Computed values

When the etch step (*N)2SiF2 + H2O(g) → (*N)SiF2(OH) + *NH (H2O breaking the Si-N back bond; once the site has reacted with 1 HF) on a-Si3N4 with 4.3 NH2/nm² and 4.3 NH/nm² (Si site with initial bond lengths Si-F 1.59, 1.60 Å and Si-N 1.72, 1.73 Å, breaking the 1.72 Å bond, 1.16 nm² cell) is calculated with r²SCAN+rVV10 (remark: its edge-sharing tetrahedra may be unusually reactive; one patch of a glass that a learned potential made; one site of one small amorphous model; the surface is metastable, as it has a lower form), the change in zero-point energy from the separated reactants to the product is 0.12 eV.